crystal & space group & system & method & remark & result \\
\hline
PbCd2SeTe2 (010) & Cm & 9.0 Å slab & HSE12s & - & EA 3.4 eV \\
Ca2Ag4SnGe3 & Amm2 & - & PBEsol & - & volume 21 Å³ per atom \\
BaIr4Ge6 & I-42m & neutral Ge monovacancy (site 2 of 2), 33 atoms/cell & r²SCAN+SOC & - & electronic density of states near the Fermi level (within about 0.4 eV) 0.264 states/eV per atom \\
SnCl2 & C2/m & neutral Cl monovacancy (site 2 of 3), 27-atom cell, Cl-rich growth conditions & LDA & doubtful: it includes the strain energy of another functional's geometry & defect formation enthalpy ΔHf 3.2 eV \\
BaZnAlSi2 (100) & I-4m2 & 8.9 Å slab & HSE06 & - & electronic density of states near the Fermi level (within about 0.2 eV) 0.179 states/eV per atom \\
ZrNiGa (10-10) & P-62m & 11.8 Å slab & PET-MAD-S 1.6 (machine-learned potential) & - & γ_surf 2.3 J/m^2 \\
Ti3TaNb2Ge4 & Amm2 & - & OFR2 & - & theoretical energy band gap 0.0 eV \\
cubic CaSiO3 perovskite & - & Ru at the Si position, sublattice concentration 1/7 & r2SCAN & - & theoretical largest energy gap near the Fermi level 1.928 eV \\